Computed values

r²SCAN-D4/SMD//B3LYP-D4 predicts that the aqueous cleavage of the Ga-Sb bond of GaCl2(H2O)-SbH2 (a cluster model of GaSb) by acid hydrolysis with H3O⁺ (3 further explicit waters, etchant at 1 mol/L, hydrolysis) (remark: this method missed its lab check; the change with temperature is unreliable; the metal has fewer neighbors than in many solids, so may react far more easily than its film; the metal may hold too few waters; ωB97M-V's barriers on metals are below measured ones) has a log10 of the Eyring rate per bond in s⁻¹ (80 °C, 1 mol/L of etchant) of -0.3 and a log10 of the Eyring rate per bond in s⁻¹ (160 °C, 1 mol/L of etchant) of 0.3.
r²SCAN-D4/SMD//B3LYP-D4 predicts that Ge-Sn bond breaking by F⁻(aq) in GeSn modeled as a GeF3-SnH3 cluster (associative attack at 1 molar etchant, with 3 more water molecules included explicitly) (remark: this method missed its lab check; the change with temperature is unreliable) has a log10 of the Eyring rate per bond in s⁻¹ (80 °C, 1 mol/L of etchant) of -2.7.
PBE0-D3(BJ)/SMD//B3LYP-D4 gives the aqueous cleavage of the Ge-O bond of GeF3-OSiH3 (a cluster model of SiGe's oxide) by HF2⁻ (3 further explicit waters, etchant at 1 mol/L, associative path) (remark: this method missed its lab check; the change with temperature is unreliable) a log10 of the Eyring rate per bond in s⁻¹ (80 °C, 1 mol/L of etchant) of 6.3.
r²SCAN-D4/SMD//B3LYP-D4 gives the aqueous cleavage of the Si-As bond of Si(OH)3-AsH2 (a cluster model of arsenic-doped silicon) by HF (3 further explicit waters, etchant at 1 mol/L, associative path) (remark: this method missed its lab check; the change with temperature is unreliable) a log10 of the Eyring rate per bond in s⁻¹ (80 °C, 1 mol/L of etchant) of 3.3.
PBE0-D3(BJ)/SMD//B3LYP-D4 predicts that the aqueous cleavage of the In-O bond of In(OH)2(H2O)-OZn(OH)(H2O)2 (a cluster model of an oxide of In, Ga, Zn or Sn, such as IGZO or ITO) by oxalic acid (microsolvated by 3 extra waters, 1 mol/L etchant, metal binds the entering ligand first) (remark: this method missed its lab check; the change with temperature is unreliable; the metal has fewer neighbors than in many solids, so may react far more easily than its film; the metal may hold too few waters; ωB97M-V's barriers on metals are below measured ones; forms with a further bridge, which can be much lower, were left out) has a log10 of the Eyring rate per bond in s⁻¹ (80 °C, 1 mol/L of etchant) of 7.5.
ωB97M-V/C-PCM//B3LYP-D4 gives the Si–N bond-breaking reaction between NH2O⁻ and a cluster mimicking silicon nitride (Si(NHSiH3)2(OH)-NHSiH3) under aqueous conditions (associative attack at 1 molar etchant, with 3 more water molecules included explicitly) (remark: this method missed its lab check; the change with temperature is unreliable; ωB97M-V's Si-N barriers are far below those from measured etch rates) a log10 of the Eyring rate per bond in s⁻¹ (80 °C, 1 mol/L of etchant) of 4.5.
ωB97M-V/C-PCM//B3LYP-D4 predicts that the aqueous reaction Ti(OH)3-NHTi(OH)3 + F⁻ (Ti–N cleavage, cluster model of an oxidized Ti nitride surface) (microsolvated by 3 extra waters, 1 mol/L etchant, metal binds the entering ligand first) (remark: this method missed its lab check; the change with temperature is unreliable; the metal has fewer neighbors than in many solids, so may react far more easily than its film; the metal may hold too few waters; ωB97M-V's barriers on metals are below measured ones; forms with a further bridge, which can be much lower, were left out) has a log10 of the Eyring rate per bond in s⁻¹ (80 °C, 1 mol/L of etchant) of 11.8.
ωB97M-V/C-PCM//B3LYP-D4 gives OH⁻ attack on a GaF2(H2O)-OGa(OH)2(H2O) cluster representing Ga2O3 with Ga–O bond rupture in aqueous medium (extra explicit H2O: 3, etchant: 1 mol/L, reaction type: hydrolysis) (remark: this method missed its lab check; the change with temperature is unreliable; the metal has fewer neighbors than in many solids, so may react far more easily than its film; the metal may hold too few waters; ωB97M-V's barriers on metals are below measured ones; forms with a further bridge, which can be much lower, were left out) a log10 of the Eyring rate per bond in s⁻¹ (80 °C, 1 mol/L of etchant) of 8.8.
ωB97M-V/C-PCM//B3LYP-D4 predicts that Si–H bond cleavage by aqueous HF in Si(OSiH3)3-H (a cluster model of the native oxide on Si) (associative attack at 1 molar etchant, with 3 more water molecules included explicitly) (remark: this method missed its lab check; the change with temperature is unreliable) has a log10 of the Eyring rate per bond in s⁻¹ (80 °C, 1 mol/L of etchant) of -2.3.
DLPNO-CCSD(T)/CBS//B3LYP-D4 plus ωB97M-V/SMD solvation gives the cleavage of the Si–N bond of the silicon nitride cluster model Si(OH)F2-NHSiH3 by HF in aqueous solution (associative attack at 1 molar etchant, with 3 more water molecules included explicitly) (remark: this method missed its lab check; the change with temperature is unreliable; ωB97M-V's Si-N barriers are far below those from measured etch rates) a log10 of the Eyring rate per bond in s⁻¹ (80 °C, 1 mol/L of etchant) of 4.7.
r²SCAN-D4/SMD//B3LYP-D4 predicts that Sn-O bond breaking by acid hydrolysis (H3O⁺, aqueous) in the Sn(OH)2F-OSn(OH)3 cluster model of SnO2 (extra explicit H2O: 3, etchant: 1 mol/L, reaction type: hydrolysis) (remark: this method missed its lab check; the change with temperature is unreliable; the metal has fewer neighbors than in many solids, so may react far more easily than its film; the metal may hold too few waters; ωB97M-V's barriers on metals are below measured ones; forms with a further bridge, which can be much lower, were left out) has a log10 of the Eyring rate per bond in s⁻¹ (80 °C, 1 mol/L of etchant) of 6.2 and a log10 of the Eyring rate per bond in s⁻¹ (160 °C, 1 mol/L of etchant) of 7.4.
r²SCAN-D4/SMD//B3LYP-D4 predicts that Ga-O bond breaking by HF(aq) plus H3O⁺(aq) in Ga2O3 modeled as a Ga(OH)2(H2O)-OGa(OH)2(H2O) cluster (pathway with the new ligand coordinating to the metal first, 3 additional explicit waters, preformed etchant complex at 1 mol/L) (remark: this method missed its lab check; the change with temperature is unreliable; the metal has fewer neighbors than in many solids, so may react far more easily than its film; the metal may hold too few waters; ωB97M-V's barriers on metals are below measured ones; forms with a further bridge, which can be much lower, were left out) has a log10 of the Eyring rate per bond in s⁻¹ (80 °C, 1 mol/L of preassociated etchant) of 5.6.
LC-ωPBE-D3(BJ)/SMD//B3LYP-D4 gives the oxidation of the Si–C bond in Si(OH)3-CH3 (a cluster model of a low-k organosilicate dielectric) by aqueous H2SO5 (3 additional explicit water molecules, 1 M preassociated etchant, stepwise oxidation) (remark: this method missed its lab check; the change with temperature is unreliable) a log10 of the Eyring rate per bond in s⁻¹ (80 °C, 1 mol/L of preassociated etchant) of -15.4 and a log10 of the Eyring rate per bond in s⁻¹ (130 °C, 1 mol/L of preassociated etchant) of -13.2.
r²SCAN-D4/SMD//B3LYP-D4 gives the aqueous-phase Ge–O bond-breaking reaction between HF and GeH3-OH (associative attack at 1 molar etchant, with 3 more water molecules included explicitly) (remark: this method missed its lab check; the change with temperature is unreliable) a log10 of the Eyring rate per bond in s⁻¹ (80 °C, 1 mol/L of etchant) of 3.6.
PBE0-D3(BJ)/SMD//B3LYP-D4 predicts that the aqueous cleavage of the Si-O bond of Si(OH)3-OB(OH)3⁻ (a cluster model of borosilicate glass) by acid hydrolysis with H3O⁺ (associative attack at 1 molar etchant, with 3 more water molecules included explicitly) (remark: this method missed its lab check; the change with temperature is unreliable) has a log10 of the Eyring rate per bond in s⁻¹ (80 °C, 1 mol/L of etchant) of 3.1 and a log10 of the Eyring rate per bond in s⁻¹ (160 °C, 1 mol/L of etchant) of 4.2.
ωB97M-V/C-PCM//B3LYP-D4 predicts that the aqueous cleavage of the B-O bond of [B(OH)2(OOH)-OH]⁻ by H2O2 (keeping its O-O bond) (3 extra explicit H2O, [etchant] = 1 M, dissociative mechanism) (remark: this method missed its lab check; the change with temperature is unreliable) has a log10 of the Eyring rate per bond in s⁻¹ (80 °C, 1 mol/L of etchant) of 4.1.
PBE0-D3(BJ)/SMD//B3LYP-D4 predicts that H3PO4-mediated Al–O bond scission in the Al2O3 model cluster Al(OH)2(H2O)-OAl(OH)2(H2O) in water (microsolvated by 3 extra waters, 1 mol/L etchant, metal binds the entering ligand first) (remark: this method missed its lab check; the change with temperature is unreliable; the metal has fewer neighbors than in many solids, so may react far more easily than its film; the metal may hold too few waters; ωB97M-V's barriers on metals are below measured ones; forms with a further bridge, which can be much lower, were left out) has a log10 of the Eyring rate per bond in s⁻¹ (80 °C, 1 mol/L of etchant) of 6.0 and a log10 of the Eyring rate per bond in s⁻¹ (160 °C, 1 mol/L of etchant) of 7.3.
LC-ωPBE-D3(BJ)/SMD//B3LYP-D4 predicts that the aqueous cleavage of the Ti-N bond of Ti(OH)3-NH2 (a cluster model of the oxidised surface of a nitride of Ti) by HF (3 further explicit waters, etchant at 1 mol/L, a path on which the metal first binds the new group) (remark: this method missed its lab check; the change with temperature is unreliable; the metal has fewer neighbors than in many solids, so may react far more easily than its film; the metal may hold too few waters; ωB97M-V's barriers on metals are below measured ones) has a log10 of the Eyring rate per bond in s⁻¹ (80 °C, 1 mol/L of etchant) of 7.5.
PBE0-D3(BJ)/SMD//B3LYP-D4 predicts that the attack of HF in water that breaks the Ge-Ge bond of Ge(GeH3)(SiH3)(OH)-GeH3 (a model cluster for SiGe) (microsolvated by 3 additional H2O, c(etchant) = 1 mol/L, direct path without an adduct) (remark: this method missed its lab check; the change with temperature is unreliable; ωB97M-V's barriers for Ge and SiGe are far above those from measured etch rates) has a log10 of the Eyring rate per bond in s⁻¹ (80 °C, 1 mol/L of etchant) of -8.5.
r²SCAN-D4/SMD//B3LYP-D4 gives the aqueous cleavage of the Si-Si bond of Si(SiH3)(CH3)(OH)-SiH3 (a cluster model of silicon with carbon) by OH⁻ (associative attack at 1 molar etchant, with 3 more water molecules included explicitly) (remark: this method missed its lab check; the change with temperature is unreliable; B3LYP-D4 and ωB97M-V disagree, so the saddle may be misplaced) a log10 of the Eyring rate per bond in s⁻¹ (80 °C, 1 mol/L of etchant) of 3.3.
ωB97M-V/C-PCM//B3LYP-D4 gives Si-Si cleavage by HF2⁻(aq) in SiGe modeled as the SiH2(OH)-Si(SiH3)(GeH3)2 cluster (associative attack at 1 molar etchant, with 3 more water molecules included explicitly) (remark: this method missed its lab check; the change with temperature is unreliable) a log10 of the Eyring rate per bond in s⁻¹ (80 °C, 1 mol/L of etchant) of 3.0.
r²SCAN-D4/SMD//B3LYP-D4 gives the aqueous oxidation of the Si-Si bond of SiH(OSiH3)(SiH3)-SiH3 (a cluster model of silicon's native oxide) by HO2⁻ (stepwise oxidation mechanism, 3 additional explicit waters, etchant concentration 1 mol/L) (remark: this method missed its lab check; the change with temperature is unreliable) a log10 of the Eyring rate per bond in s⁻¹ (80 °C, 1 mol/L of etchant) of 7.4.
PBE0-D3(BJ)/SMD//B3LYP-D4 gives the aqueous cleavage of the Si-O bond of SiH3-OH by H3PO4 (3 further explicit waters, etchant at 1 mol/L, associative path) (remark: this method missed its lab check; the change with temperature is unreliable) a log10 of the Eyring rate per bond in s⁻¹ (80 °C, 1 mol/L of etchant) of 3.3 and a log10 of the Eyring rate per bond in s⁻¹ (160 °C, 1 mol/L of etchant) of 3.4.
PBE0-D3(BJ)/SMD//B3LYP-D4 gives H3PO4-mediated Si–N bond scission in the SiCN model cluster Si(NH2)3-N(CH3)2 in water (associative attack at 1 molar etchant, with 3 more water molecules included explicitly) (remark: this method missed its lab check; the change with temperature is unreliable; probably overstates the barrier, as another protonated group would leave first; ωB97M-V's Si-N barriers are far below those from measured etch rates) a log10 of the Eyring rate per bond in s⁻¹ (80 °C, 1 mol/L of etchant) of 6.0 and a log10 of the Eyring rate per bond in s⁻¹ (160 °C, 1 mol/L of etchant) of 7.4.